Simulation summary

At the rev-vdW-DF2 level, H₂ on Al/Co-terminated CoAl(110) in the presence of preadsorbed hydrogen (6.6 × 10¹⁴ atoms/cm²) (simulation cell of 0.91 nm² in the surface plane) (remark: a stray imaginary mode, so a lower structure may lie near; an adsorbed state may be short-lived; only a state on top of the layer, and a chemisorbed one may have been missed) shows an internal H-H bond length of the adsorbate of 0.75 angstrom. According to rev-vdW-DF2, H2 adsorbed on Al-terminated Al3Ta(110) precovered with 2.9 I per nm² (1.4 nm² cell) has an internal H-H bond length of the adsorbate of 0.75 angstrom.